Relaxed structures from a DFT study of Ir on Zn's site in MgZn7Se8 (F-43m)

They can include metastable forms and reference structures, such as a clean host or a free molecule. Learned potentials proposed many of the starting structures, and made any amorphous part.

A periodic cell (IrMg4Se32Zn27, charge -2, net moment 1 μB), relaxed in DD-RSH-CAM with forces of up to 0.13 eV/Å left:
64
Lattice="0 11.4043 0 -11.4043 0 0 0 0 11.4043" pbc="T T T"
Zn -5.714 0.002 0.007
Zn -11.402 5.686 0.008
Se -9.958 1.447 1.436
Se -4.281 1.43 1.422
Se -7.153 4.249 1.428
Se -1.436 4.271 1.416
Se -9.975 7.124 1.418
Se -4.245 7.158 1.438
Se -7.134 9.97 1.412
Se -1.443 9.963 1.437
Zn -2.861 0.002 2.846
Zn -0.009 2.855 2.843
Zn -11.402 8.544 2.842
Zn -8.549 11.396 2.841
Zn -5.651 2.921 2.887
Zn -2.918 5.646 2.887
Zn -8.487 5.753 2.88
Zn -5.76 8.489 2.882
Se -7.147 1.454 4.219
Se -9.948 4.256 4.218
Se -1.452 7.143 4.223
Se -4.261 9.949 4.224
Se -1.438 1.437 4.271
Se -4.377 4.382 4.339
Se -7.028 7.031 4.327
Se -9.969 9.968 4.269
Zn -2.927 2.931 5.632
Zn -8.476 8.478 5.626
Zn -11.403 0.002 5.684
Mg -5.699 0.008 5.684
Zn -8.564 2.839 5.701
Mg -11.394 5.704 5.683
Zn -2.829 8.573 5.691
Ir -5.684 5.734 6.038
Se -9.996 1.404 7.123
Se -4.247 1.463 7.133
Se -7.193 4.206 7.116
Se -1.452 4.252 7.128
Se -9.938 7.156 7.131
Se -7.149 9.946 7.125
Se -1.395 10.008 7.129
Se -4.162 7.23 7.156
Zn -2.861 0.006 8.537
Zn -5.738 2.892 8.505
Zn -0.005 2.859 8.53
Zn -8.512 5.662 8.504
Zn -2.867 5.73 8.52
Zn -11.394 8.542 8.535
Zn -5.669 8.528 8.513
Zn -8.539 11.395 8.528
Se -1.451 1.455 9.945
Se -4.25 4.255 9.936
Se -7.147 7.152 9.933
Se -9.947 9.954 9.944
Se -7.123 1.415 9.969
Se -9.987 4.278 9.97
Se -1.399 7.127 9.986
Se -4.278 10.001 9.984
Mg -11.401 0.002 11.384
Zn -8.55 2.851 11.382
Zn -2.869 2.854 11.394
Mg -5.696 5.707 11.392
Zn -8.547 8.535 11.39
Zn -2.853 8.551 11.389

A periodic cell (IrMg4Se32Zn27, charge -3), relaxed in DD-RSH-CAM with forces of up to 0.12 eV/Å left:
64
Lattice="0 11.4043 0 -11.4043 0 0 0 0 11.4043" pbc="T T T"
Zn -5.64 0.059 0
Zn -2.954 2.817 0.049
Mg -5.738 5.681 0.021
Zn -8.605 8.463 0.031
Se -1.385 4.271 1.324
Se -7.137 10.012 1.325
Se -9.962 1.438 1.392
Se -7.183 4.239 1.434
Se -4.242 7.16 1.421
Se -1.473 9.956 1.41
Se -4.387 1.504 1.499
Se -9.929 7.044 1.475
Zn -11.343 8.538 2.743
Zn -2.89 0.077 2.759
Zn -11.398 2.864 2.796
Zn -2.751 5.732 2.786
Zn -5.683 8.637 2.788
Zn -8.534 11.402 2.801
Zn -6.055 3.455 3.566
Zn -7.903 5.26 3.639
Se -1.383 1.394 4.226
Se -1.401 7.215 4.219
Se -10.006 10.015 4.225
Se -4.204 10 4.22
Se -7.224 1.405 4.302
Se -10.003 4.177 4.308
Se -3.948 4.338 4.293
Se -7.075 7.426 4.283
Ir -5.963 5.415 5.248
Mg -5.682 0.007 5.682
Zn -2.747 2.843 5.699
Mg -11.4 5.728 5.679
Zn -2.99 8.418 5.682
Zn -8.555 8.638 5.688
Zn -0.063 11.335 5.679
Zn -8.645 2.753 5.829
Se -4.486 6.918 6.907
Se -7.154 4.244 7.043
Se -4.235 1.481 7.126
Se -9.923 7.167 7.126
Se -1.504 9.905 7.091
Se -10.093 1.315 7.207
Se -1.405 4.278 7.189
Se -7.134 9.998 7.183
Zn -2.983 5.726 8.43
Zn -5.679 8.428 8.428
Zn -5.773 2.898 8.49
Zn -8.502 5.627 8.486
Zn -0.029 8.521 8.515
Zn -2.884 11.381 8.522
Zn -0.027 2.853 8.61
Zn -8.555 11.378 8.605
Se -4.28 4.254 9.93
Se -7.158 7.135 9.924
Se -1.476 7.1 9.91
Se -4.315 9.94 9.916
Se -7.125 1.423 9.964
Se -1.515 1.436 9.96
Se -9.98 4.283 9.964
Se -9.984 9.903 9.95
Zn -2.863 8.55 11.346
Zn -8.533 2.87 11.389
Zn -11.357 5.777 11.386
Mg -0.025 11.39 11.364

A periodic cell (IrMg4Se32Zn27, charge +1), relaxed in DD-RSH-CAM with forces of up to 0.10 eV/Å left:
64
Lattice="0 11.4043 0 -11.4043 0 0 0 0 11.4043" pbc="T T T"
Zn -8.563 2.84 0.011
Zn -0.026 5.706 0.018
Zn -5.699 11.378 0.018
Se -4.286 1.462 1.44
Se -7.139 4.265 1.426
Se -1.443 4.278 1.446
Se -9.941 7.117 1.44
Se -4.221 7.183 1.383
Se -7.124 9.958 1.448
Se -1.433 9.971 1.428
Se -9.956 1.447 1.463
Zn -2.821 0.036 2.822
Zn -2.814 5.799 2.804
Zn -11.366 8.584 2.822
Zn -5.607 8.584 2.81
Zn -8.54 0.009 2.856
Zn -11.396 2.862 2.856
Zn -5.72 2.895 2.864
Zn -8.511 5.681 2.863
Se -1.398 7.178 4.223
Se -4.227 10.004 4.224
Se -7.141 1.474 4.255
Se -1.444 1.469 4.285
Se -9.932 4.261 4.255
Se -4.319 4.489 4.302
Se -6.918 7.074 4.31
Se -9.934 9.96 4.286
Zn -2.845 8.558 5.614
Mg -5.691 0.014 5.686
Zn -8.612 2.792 5.693
Zn -2.881 2.901 5.712
Mg -11.391 5.712 5.686
Zn -8.503 8.521 5.713
Zn -0.023 11.38 5.695
Ir -5.857 5.537 5.814
Se -4.361 7.041 6.932
Se -10.01 1.393 7.139
Se -4.258 1.47 7.138
Se -1.437 4.266 7.13
Se -9.937 7.148 7.138
Se -1.46 9.945 7.111
Se -7.137 9.966 7.13
Se -7.244 4.17 7.289
Zn -2.857 0.003 8.532
Zn -2.877 5.672 8.51
Zn -11.403 8.549 8.533
Zn -5.732 8.524 8.509
Zn -5.676 2.769 8.641
Zn -0.02 2.841 8.553
Zn -8.643 5.731 8.646
Zn -8.561 11.383 8.553
Se -1.467 1.445 9.949
Se -4.253 4.256 9.946
Se -1.444 7.114 9.927
Se -7.148 7.151 9.946
Se -9.958 9.937 9.949
Se -4.29 9.96 9.926
Se -7.149 1.382 10.013
Se -10.023 4.254 10.015
Mg -11.39 0.013 11.385
Zn -2.85 2.856 11.401
Mg -5.691 5.713 11.389
Zn -8.547 8.554 11.402
Zn -2.82 8.585 11.353
